MgGaCrS4 [Imma] was studied in r²SCAN shifted to the HSE06 gap, where its calculated energy difference ΔE (absorption onset minus band gap) equals 0.55 eV, its threshold energy for direct absorption of 10 per micrometer equals 3.15 eV, its direct-transition absorption coefficient α(589 nm) equals 0.00 per μm and its photovoltaic efficiency limit of a 0.5 μm film from direct optical transitions equals 5.8 %.